Computed values

La3CdP3Te [R3m]
functional: G0W0 with spin-orbit coupling
calculated electronic band gap: 0.34 eV

rhombohedral LiCuO2 [R-3m]
functional: HSE
calculated electronic band gap: 2.38 eV